DFT results

Within optB86b-vdW, La2YRhPd2Sn3 in #38 (remark: doubtful: it includes the strain energy of another functional's geometry) is found to have an E_form of -0.97 eV per atom.
The (110) surface of NbAlC in P4/nmm (8.9 Å film) was studied in HSE06, where its calculated energy band gap equals 0.00 eV.
Within PBEsol, the (10-10) surface of CaY3 in P63/mmc (12.6 Å film) is found to have an electron work function of 3.21 eV.
A neutral Pt vacancy (site 4 of 4) in YPt9Ga2 in P4/mmm (24-atom cell, from the pure elements) was studied in TM (remark: doubtful: it includes the strain energy of another functional's geometry), where its formation energy E_f equals 1.76 eV.
The (110) surface of Sr4SSe3 in P2/c (11.0 Å film) was studied in HSE06, where its E_vac − E_VBM equals 5.24 eV.
The (001) surface of V10Mo in C2/m (5.6 Å film) was studied in r²SCAN, where its E_surf equals 3.16 J m-2.
W_Fe (site 2 of 2) in beta-FeSi2 (1 in 8) was studied in PBEsol, where its substitutional energy equals 2.34 eV.
W_Mg in orthorhombic MgSiO3 perovskite (1 in 8) was studied in HSE06, where its substitutional energy equals 8.04 eV.
Ba4Pd2Au in R-3m was studied in PBEsol, where its electronic density of states near the Fermi level (within about 0.4 eV) equals 0.574 states/eV per atom.
Within r²SCAN, the (11-20) surface of 2H-BaNiO3 in P63/mmc (5.6 Å film) is found to have an E_vac − E_VBM of 4.71 eV.
Within HSE06, a (010) slab of Y2Cu2O5 in #12 (7.8 Å film) is found to have a calculated energy band gap of 0.48 eV.
Neutral V_N (next to 3 Cr and 3 Ti) in Ti4CrCN4 in #166 (40-atom cell) was studied in PBEsol+DMFT, where its largest local d moment surviving at long times in the paramagnet equals 2.358 μB and its highest instantaneous on-site magnetic moment of the d electrons equals 2.713 μB.
Bi_Sn in BaSrHgSn in #216 (1 in 8) was studied in MACE-MPA-0 (machine-learned potential), where its substitutional energy equals -0.45 eV.
Within r2SCAN+D3(BJ)-ATM, ThCd2 in #191 (remark: doubtful) is found to have an electronic density of states near the Fermi level (within about 0.2 eV) of 0.792 states/eV per atom and an average electron speed at the Fermi level of 4.574 10⁵ m/s.
Within MACE-MPA-0 (machine-learned potential), Ru2O5 in #12 is found to have an atomic volume of 13.4 Å3/atom.
Within HSE06, a (100) slab of CaTi2Ir2 in #139 (4.2 Å film) is found to have an electron work function of 3.27 eV.